{"formula": "AgInGeTe4", "sg": "I-4", "xc": "GW (G0W0 from PBEsol)", "calculated energy gap [eV]": 1.17}
{"formula": "AuBa2P", "sg": "R-3m, #166", "xc": "r2SCAN+D3(BJ)", "calculated energy gap [eV]": 0.86}
{"formula": "Zr2ScAg", "sg": "P4mm, #99", "xc": "r²SCAN", "calculated energy gap [eV]": 0.00}
{"formula": "PdHfBa2O6", "sg": "Fm-3m, #225", "xc": "WC", "calculated energy gap [eV]": 1.16}
{"formula": "Zr2N2Se", "sg": "P63/mmc, #194", "case": "under biaxial strain of -1% in the (0001) plane", "xc": "HISS", "calculated energy gap [eV]": 1.55}
{"formula": "AtCl3", "sg": "Cmc21, #36", "xc": "rev-vdW-DF2", "calculated energy gap [eV]": 1.12}
{"formula": "HfSnO4", "sg": "I-4m2", "case": "+1.6% biaxial strain in the (110) plane", "xc": "M08-SO", "calculated energy gap [eV]": 7.54}
{"formula": "NiPdGe", "sg": "P4/nmm, #129", "xc": "HSE12s+SOC", "calculated energy gap [eV]": 0.00}
{"formula": "Mg3S2Se", "sg": "Immm, #71", "xc": "evGW0@r2SCAN", "calculated energy gap [eV]": 3.91}
{"formula": "Ni2ZnSi2", "sg": "I4/mmm, #139", "xc": "SCAN", "calculated energy gap [eV]": 0.00}
{"formula": "ScSbS3", "sg": "R3c, #161", "xc": "TASK", "calculated energy gap [eV]": 2.22}
{"formula": "zinc-blende cadmium sulfide", "case": "uniaxial strain ε = -1% along [001]", "lab value": "unstrained CdS (sphalerite, F-43m): band gap 2.4 eV", "xc": "r2SCAN50", "calculated energy gap [eV]": 4.57}
{"formula": "Al2In2PAs3", "sg": "Pmm2, #25", "xc": "LDA", "calculated energy gap [eV]": 0.68}
{"formula": "Al2GaInN4", "sg": "I-42m, #121", "xc": "PBEsol+D3(BJ)", "calculated energy gap [eV]": 1.87}
{"formula": "Sn3As2Se6", "sg": "P-3, #147", "xc": "HSE", "remark": "doubtful", "calculated energy gap [eV]": 0.44}
{"formula": "KIBr2", "sg": "R-3m, #166", "xc": "WC+SOC", "calculated energy gap [eV]": 1.50}